First-principles data

With r2SCAN meta-GGA, we obtain for MnSrO<sub>2</sub>I in Cmcm a mean spins with what they induce (Mn) of 3.95 μB. Calculations on C<sub>4</sub>H<sub>4</sub>CoN<sub>2</sub>O<sub>6</sub>V<sub>2</sub> in C2/c with r2SCAN+rVV10 yield a mean spins with what they induce (Co) of 3 μB. With r2SCAN meta-GGA, we obtain for CuLa<sub>4</sub>O<sub>7</sub> in C2/m a mean spins with what they induce (Cu) of 0.54 μB. Calculations on RbAcCuO3 in C2/m with r2SCAN meta-GGA yield a mean spins with what they induce (Cu) of 0.55 μB.